DFT results

| crystal | space group | case | functional | volume [Å³ per atom] |
|---|---|---|---|---|
| ZrAu4 | I4/m | -1% isotropic strain within the (001) plane | HSEsol+SOC | 17.2 |